At the rev-vdW-DF2 level, MoH2Cp2 adsorbed on Mo(110) precovered with 6.8 O per nm² (1.75 nm² of surface per periodic cell) shows a shortest bond from adsorbate Mo to surface Mo of 2.60 Å, a shortest bond from adsorbate C to surface Mo of 2.23 Å, a shortest bond from adsorbate H to surface Mo of 1.92 Å, a longest C-C bond length within the adsorbate of 1.51 Å, a longest Mo-C bond length within the adsorbate of 2.40 Å and a longest Mo-H bond length within the adsorbate of 1.91 Å.

At the r²SCAN level, H at the Ir(111)/β-Si$_{3}$N$_{4}$(0001) coincidence interface (solute coverage 1 atom per 1.60 nm², 25:3 coincidence cell, 30° rotation, Si$_{3}$N$_{4}$ strained 3.2% and 3.2%) (remark: not checked against measurements; an idealized interface, with no sites tried inside the Si3N4; includes a transfer of charge that parted faces wouldn't have) shows a free-surface segregation energy from an interstitial site in bulk Ir (negative if bound) (solute on the Si3N4 fracture surface) of -2.14 eV.

According to HSE06 on r2SCAN+rVV10 geometries, a 5-layer stack of MoS2 in AbA CaC AcA BaB AbA stacking (sites labeled bottom to top, uppercase for anions and lowercase for cations) (remark: not checked against measurements) has a valence band maximum relative to the vacuum above (at Γ) of -5.719 eV, a share of the valence band maximum on layer 1 from the bottom of 10 %, a share of the valence band maximum on layer 2 from the bottom of 34 %, a share of the valence band maximum on layer 3 from the bottom of 36 %, a share of the valence band maximum on layer 4 from the bottom of 17 % and a share of the valence band maximum on layer 5 from the bottom of 2 %.

At the r²SCAN level, Ag segregant at the O-terminated Cu(111)/SiO$_{2}$(0001) coincidence interface (SiO$_{2}$ as α-quartz) (solute coverage 1 atom per 0.66 nm², 4:1 coincidence cell, 0° rotation, SiO$_{2}$ strained 2.8% and 2.8%) (remark: not checked against measurements; an idealized interface, with no sites tried inside the SiO2) shows a segregation energy from a substitutional site in bulk Cu (negative if bound) (most stable site) of -0.31 eV.